r2SCAN+rVV10 gives Ni3Sn4(100) on a tetragonal MoO2(100) substrate a work of separation of 1.18 J/m², a shortest distance across of 1.83 Å and a contact potential of -1.97 eV. r2SCAN+rVV10 gives bilayer HfNI a work of separation of 0.298 J/m², a shear stiffness of 9.98 GPa/nm and a gap between the layers' outermost nuclei of 3.58 Å. r2SCAN+rVV10 predicts that Fe(110) on a bcc W(110) substrate, coincidence cell 3 has a work of separation of 5.63 J/m², a shortest distance across of 2.56 Å and a contact potential of 0.0913 eV. r2SCAN+rVV10 predicts that Sb2Te(0001) on a SrSiO3(10-1) substrate (remark: this method failed a lab check: work of separation) has a work of separation of 0.339 J/m². r2SCAN+rVV10 predicts that Pbca PdS2(001) on P63/mmc MoSe2(0001) has a work of separation of 0.368 J/m², a shortest distance across of 3.36 Å and an interface dipole of -0.0178 eV. r2SCAN+rVV10 predicts that Pt2Si3(0001) on a Zn(0001) substrate has a work of separation of 1.88 J/m², a shortest distance across of 2.54 Å and a contact potential of 0.112 eV. r2SCAN+rVV10 gives FeCo(110) on a FeNi3(110) substrate a work of separation of 4.49 J/m², a shortest distance across of 2.25 Å and a contact potential of 0.544 eV. r2SCAN+rVV10 gives Na2Se(110) on a CuGaSe2(110) substrate, coincidence cell 2 a work of separation of 0.525 J/m², a shortest distance across of 2.41 Å and an interface dipole of -1.36 eV. r2SCAN+rVV10 gives Na2S(111) on a GaAs(111)B substrate a work of separation of 0.806 J/m², a shortest distance across of 2.22 Å and an interface dipole of -1.86 eV. r2SCAN+rVV10 gives R-3c RhF3(01-12) on R-3c GaF3(01-12) a work of separation of 2.17 J/m², a shortest distance across of 1.90 Å and an interface dipole of -0.614 eV. r2SCAN+rVV10 gives CaF2(110) on an Y2SiO5(20-1) substrate a work of separation of 1.00 J/m², a shortest distance across of 2.16 Å and an interface dipole of -1.52 eV. r2SCAN+rVV10 gives TiSi(110) on a Ta2Si(101) substrate, coincidence cell 2 a work of separation of 3.68 J/m², a shortest distance across of 2.40 Å and a contact potential of 0.308 eV.